Computed values

Task: estimate the r2SCAN+rVV10 result for the Br2OPr2(001) surface (space group P-4m2) (remark: 4f levels left out).
Answer: ionization potential 3.79 eV

Task: estimate the r2SCAN+rVV10 result for the As2Ba2FIn(100) surface (space group P4_2/mcm).
Answer: ionization potential 3.94 eV

Q: What does DFT-r2SCAN give for the (001) surface of LuAsO4 (space group I41/a)?
A: The ionization potential is 7.82 eV.

Q: What does DFT-r2SCAN give for the (01-12) surface of Rh2O3 (space group R-3c)?
A: The ionization potential is 5.01 eV.

Task: estimate the DFT-r2SCAN result for the AlCaLiN2(104) surface (space group P2_1/c).
Answer: ionization potential 3.40 eV

Q: What does DFT-r2SCAN give for the sulvanite-type Cu3Te4V(100) surface (space group P-43m)?
A: The ionization potential is 4.40 eV.

Task: estimate the DFT-r2SCAN result for the (100) surface of Ca2DyTaO6 (space group P21/c) (remark: 4f levels left out).
Answer: ionization potential 5.80 eV

Q: What does DFT-r2SCAN give for the (100) surface of BaTa2O6 (space group Pbam)?
A: The ionization potential is 6.08 eV.